At the PBEsol + Landauer transport level, the Si-decorated Σ5 (310)[001] symmetric tilt grain boundary in bcc W (interstitial solute, areal density 1.26 nm⁻²) (remark: the same calculation in r2SCAN missed its lab check on pure metals' clean boundaries; may not be converged) shows a ΔRA relative to the clean boundary of 0.010 fΩ m², a resistance-area product of 1.03 fΩ m², an electron reflection coefficient R (mean) of 49.6 % and an area-normalised Landauer conductance, G/A of 0.4799 ×10¹⁵ S/m².
According to HISS + transition-state theory with a kT/h prefactor, a C dangling bond (three Si back bonds) near the interface of SiO2 with the polar faces of 4H-SiC (0.8 Å into the 4H-SiC from interface 2, the C face, (000-1), of 4H-SiC against SiO2, total charge 0, reaction: C-H + H2O → C-OH + H2) (remark: one path at one site in one model; a lower spin state wasn't relaxed; not checked against measurements) has a log₁₀ of the forward reaction rate (s⁻¹) including zero-point energy at 125 °C of -71.4, a log₁₀ of the forward reaction rate (s⁻¹) including zero-point energy at 400 °C of -36.7, a log10 of the reverse-reaction rate per second with zero-point vibrational energy correction, 125 °C of -43.6 and a log10 of the reverse-reaction rate per second with zero-point vibrational energy correction, 400 °C of -20.3.
At the PBE0-D3(BJ)//ωB97X-D3(BJ) level, the gas-phase oxygen transfer Ir(EtCp)(CO) + N2O → IrO(EtCp)(CO) + N2 (remark: the same calculation in ωB97M-V missed its lab check on activation energies; strong spin-orbit coupling is left out; a far lower saddle may exist) shows an enthalpy change at 298 K from the separated reactants to the singlet activated complex of step 2 of 2 of -18.0 kJ/mol.
At the optB88-vdW on rev-vdW-DF2 geometries level, an ordered monolayer of the amine C10H6F17N (R-NH2 → RNH2*, R = 1H,1H,2H,2H-perfluorodecyl) on bare Pt(111) substrate (coverage 3 molecules nm⁻², 1 per surface cell) (remark: not checked against measurements; noisy by about 0.05 eV) shows a work function Φ of the uncoated substrate of 5.99 eV.
At the LAK on r²SCAN geometries level, a Zn atom (bonded to 4 O; 2.54 Å from the defect) at interstitial H (charge -1; as a hydroxyl; nearest metals Zn at 2.2 Å, Zn at 2.4 Å, Zn at 2.5 Å, Zn at 2.5 Å and Zn at 2.6 Å) in amorphous InZnO_x (In/Zn = 1/2) (remark: such values missed their lab check; a learned potential made the glass; it may ionize in a larger cell; metals trap two of the electrons, and in HSE06 such forms are almost never as stable as charge +1; includes a lasting rearrangement of the glass) shows a ⁶⁷Zn quadrupolar coupling constant C_Q of 19.8 MHz.
According to ωB97M-V//ωB97X-D3(BJ), the gas-phase dissociative electron attachment e⁻ + WOCl4(py) → WOCl3(py) + Cl⁻ (py: pyridine) (remark: not checked against measurements) has a thermochemical threshold E_th(0 K) of -1.30 eV.
According to HSE, a complex of C substituting for Al and Ga substituting for Al in alpha-Al2O3 (charge 0, spin 1/2, about C1 symmetry, nucleus: Ga with 6 O at 1.79 to 2.23 Å, part of the defect, 3.18 Å from the atom with the most spin) (remark: this charge is never the stable one; the isotropic part lacks core polarization) has an isotropic hyperfine parameter a(⁶⁹Ga) of 62.3 MHz and a ⁶⁹Ga anisotropic hyperfine parameter b (A∥ = a + 2b) of 3.17 MHz.
At the r²SCAN+rVV10 level, the etch step (*Ge)2(*GeH)GeH + N2O(g) → (*Ge)2GeH-O-*GeH + N2(g) (N2O inserting O into the Ge-Ge dimer bond) on Ge(100)-2×1 with the dangling bond of every dimer atom saturated by one H (1.28 nm² slab model) shows a Ge-O distance at the TS (shorter of the two bonds formed) of 2.34 angstrom, a Ge···O distance in the TS, longer of the two bonds that form of 3.53 angstrom, a TS bond distance of the Ge–Ge bond cleaved in the reaction of 3.07 angstrom, a scissile O–N bond length in the transition structure of 1.23 angstrom and a lower limit of the transition-state imaginary vibrational frequency of 267 cm^-1.
According to r²SCAN molecular dynamics, the recoil ejection of Hf from the surface of initially bare amorphous HfO2, then modified (O replaced by 2 F: 0.8 per nm²) (kick along the outward normal to the Hf atom, which has 5 Hf-O and 1 Hf-F bonds to the surface and lies 1.08 Å below the highest atom, 1.19 nm² cell at 0 K, one trajectory after a recoil of 19.77 eV) (remark: a learned potential made the glass) has a rise in potential energy 109.08 fs into the simulation of 11.22 eV, a rise in potential energy 139.98 fs into the simulation of 13.18 eV, a rise in potential energy 170.22 fs into the simulation of 13.25 eV, a rise in potential energy 207.82 fs into the simulation of 14.48 eV and a rise in potential energy 246.99 fs into the simulation of 14.90 eV.
At the r²SCAN+rVV10 level, a single Re atom on bare low-quartz SiO2(0001) whose surface is closed by siloxane bridges shows a shortest adatom–O bond length at the saddle point of the hop with the lowest activation energy of 3.52 angstrom, a vertical distance above the clean surface's outermost atom at the saddle of the minimum-barrier hop of 3.26 angstrom, a Bader charge at the transition state for the most favourable hop of 0.04 e and an absolute Hirshfeld spin moment of the adatom at the saddle point of the easiest hop of 4.98 μB.
At the r²SCAN level, Pca2_1 Hf0.5Zr0.5O2:Sr with 3.12% Sr on the cation sublattice and 1.56% compensating plus 1.56% uncompensated V_O on the O sublattice (σ = 0, Zr16Hf15SrO62 SQS (one configuration), homogeneous P reversal through Pbcm, O anions traversing the metal planes) (remark: the same calculation in r2SCAN+rVV10 missed its lab check; real films switch at far lower fields) shows an E_c (intrinsic, max. path slope, forward) of 17.1 MV/cm and an intrinsic coercive field from the maximum slope of the switching path, backward of 17.3 MV/cm.
According to r²SCAN, 3C-SiC (space group F-43m) doped with 3.0×10²¹ cm⁻³ O occupying 6.25% of the Si sites (periodic neutral dopants on C_2v sites, pristine r2SCAN cell, no SOC) (remark: not checked against measurements) has a zone-folding-corrected conduction-band group velocity relative to the undoped band's, at the Fermi level that one electron per dopant would give of 0.86, a Bloch spectral weight of the unfolded CB where E_F would lie if each dopant donated one electron of 68 %, a fraction of conduction-band weight on oxygen at the level one electron per dopant would fill to of 8.5 % and a CB weight on replaced host atom (undoped, at E_F for n = N_dopant) of 4.7 %.